Simulation summary

Within r2SCAN, the Nb$_{4}$As$_{3}$N(10$\bar{1}$2) surface in P6$_{3}$/mmc is found to have a work function φ of 4.0 eV.
the Ca$_{2}$Mo$_{2}$C$_{3}$(31$\bar{1}$) surface in C2/m was studied in PBEsol, where its work function φ equals 3.4 eV.
the Mg$_{2}$Zn$_{3}$Ga(11$\bar{2}$0) surface in P6$_{3}$/mmc was studied in r2SCAN, where its work function φ equals 4.2 eV.
A (110)-oriented surface of Cu$_{3}$Ge (tricopper germanide) in Fm$\bar{3}$m was studied in r2SCAN, where its work function φ equals 4.8 eV. Experiment gives Cu3Ge (ε1 (orthorhombic), Pmmn) a work function of 4.47 eV (film, epitaxial on c-plane sapphire, twinned, average over surface, KPFM).
The (150) surface of C49 TiSi2 in Cmcm was studied in r²SCAN+rVV10, where its work function φ equals 4.5 eV. Experiment gives TiSi2 (Fddd) a work function of 4 eV.
Within PBEsol, the CaAu$_{2}$Ga$_{8}$(114) surface in I4/mmm is found to have a work function φ of 4.2 eV.
The (110) surface of Nb12SnGe3 in P-1 was studied in r2SCAN, where its work function φ equals 3.8 eV.
the LiNi$_{2}$Be(110) surface in Fm$\bar{3}$m (spin polarization neglected) was studied in PBEsol, where its work function φ equals 3.7 eV.